First-principles data

| Formula | Case | Functional | Remark | Shortest O_ads–Ta_surf bond distance [Å] |
|---|---|---|---|---|
| H2O adsorbed on bare θ-TaN(0001), ending in Ta | coverage 1.12 per nm², intact | vdW-DF2 | the surface is metastable, as it has a lower form; at best metastable, as a reacted form is lower in r2SCAN+rVV10 | 2.34 |